Computed values

## substitutional N at the O site in amorphous InGaZnO4, parent site O, CN = 4: Ga (1.91 Å), In (2.14, 2.26, 2.33 Å)
r²SCAN results
remark: a learned potential made the glass; not checked against measurements, and a related check on crystals missed; a single hole may be bound too weakly; one site in one model
trap depth Ec − Et (0/-1): 0.58 eV
trap level Et − Ev (0/-1): 0.81 eV